* amorphous InGaZnO4 of low density (5.24 g/cm³), O atom (bonded to 2 Ga and 1 Zn at 1.86 to 2.04 Å), defect-free, quenched sample 4: r2SCAN with semicore states (remark: such values missed their lab check; a learned potential made the glass) quadrupole coupling C_Q of ¹⁷O 6.24 MHz